Simulation summary

ordered Sr0.5Ca0.5TiO3 (No. 121), (100) surface plane, slab thickness = 8.1 Å / MACE-MPA-0 (machine-learned potential) / specific surface energy: 0.93 J/m²
Fe5Rh (No. 12), (100) surface plane, slab thickness = 8.6 Å / HSE06 (remark: doubtful: it includes the strain energy of another functional's geometry) / specific surface energy: 2.01 J/m²
ordered In0.25Al0.75Sb (No. 160), (11-20) surface plane, slab thickness = 4.4 Å / r²SCAN / specific surface energy: 0.48 J/m²
Cd2ZnS2Te (No. 44), (100) surface plane, slab thickness = 8.3 Å / r²SCAN-L (remark: doubtful: it includes the strain energy of another functional's geometry) / specific surface energy: 0.30 J/m²
Hf5MoFe4 (No. 123), (110) surface plane, slab thickness = 8.8 Å / HSE06 (remark: doubtful: it includes the strain energy of another functional's geometry) / specific surface energy: 1.65 J/m²
GaAl5 (No. 164), (10-10) surface plane, slab thickness = 9.9 Å / r²SCAN+D3(BJ) (remark: doubtful: it includes the strain energy of another functional's geometry) / specific surface energy: 1.21 J/m²
hcp Ru (No. 194), (10-11) surface plane, slab thickness = 10.2 Å / HSE06 (remark: doubtful: it includes the strain energy of another functional's geometry) / specific surface energy: 3.34 J/m²
ordered InP0.2As0.4Sb0.4 (No. 119), (100) surface plane, slab thickness = 8.8 Å / PET-OMat-S (machine-learned potential) / specific surface energy: 0.40 J/m²